anosovite-type Ta3N5, Pb_Ta, 8f site, 6-fold N coordination, ⟨d⟩ = 2.09 Å by r²SCAN -> QTAIM charge of the Pb atom with the defect in the +3 charge state 1.15 e, QTAIM charge of the Pb atom with the defect in the -1 charge state 1.87 e, QTAIM charge of the Pb atom with the defect in the -3 charge state 1.31 e
(111) face of β-PbF2, top Pb atom (originally bonded to 7 F) carrying 1 Br (the surface has 1 F fewer), surface area of 1.35 nm² per cell by r²SCAN+rVV10 -> Bader charge q of the lead atom 1.54 e, outward displacement Δz of the lead atom -0.16 Å, minimum bond length of the Pb atom to the surface 2.40 Å, residual coordination number of the Pb atom to the surface 6